| Crystal | Space group | Method | Result | expt. |
|---|---|---|---|---|
| cubic cadmium selenide | Fm-3m, #225 | GGA-PBEsol | energy of formation -0.48 eV per atom | CdSe (α (hexagonal), P63mc): formation enthalpy -136 kJ/mol (298 K) |
| trigonal Rb2SnTeO6 | P-31c, #163 | r²SCAN | energy of formation -1.64 eV per atom | - |
| orthorhombic CaPb | Cmcm, #63 | r²SCAN | density 6.46 g/cm³; energy above competing phases -46 meV/atom; cohesive energy 3.11 eV/atom; states at Fermi level 0.38 per eV per atom | - |
| tetragonal Mn2Ni4AlSb | P4/mmm, #123 | r²SCAN | largest atomic moment 3.86 μB; magnetisation 0.99 T; size of the spin polarisation at Fermi level 26 %; lead of parallel spins over the best other order 84 meV per magnetic atom | - |
| tetragonal FeCoRh3Sn | I4/mmm, #139 | r²SCAN | volume 14.3 Å³ per atom | - |
| tetragonal KBiTi2O6 | P4mm, #99 | r2SCAN+rVV10 | volume 12.4 Å³ per atom | - |
| rhombohedral NbHSe2 | R3m, #160 | vdW-DF-cx | net moment 0.00 μB per atom | - |
| Ce2AlSi3 | Imm2 | GGA-PBE | energy of formation -0.62 eV per atom | - |
| CdMnTe2 | I-42d | r2SCAN+rVV10 | energy of formation -0.53 eV per atom | - |
| spinel CuCr2Te4 | - | GGA-PBE | volume 25.1 Å³ per atom | - |
| monoclinic LiVF6 | C2/m, #12 | r²SCAN | net moment 0.00 μB per atom | - |
| orthorhombic ZrTi3Be2B2 | Pmm2, #25 | r²SCAN | net moment 0.00 μB per atom | - |
| orthorhombic thallium(I) bromide | P2_12_12_1, #19 | HSE | calculated band gap 3.04 eV | TlBr (CsCl type, Pm-3m): band gap 2.68 eV (indirect) |
| rhombohedral SrCr(BO3)2 | R-3, #148 | r2SCAN+rVV10 | bulk modulus 126 GPa | - |
| GaAl(BO3)2 | P2/c | HSE | volume 8.2 Å³ per atom | - |
| cubic TlTaXeCl6 | F-43m, #216 | r2SCAN+rVV10 | net moment 0.00 μB per atom | - |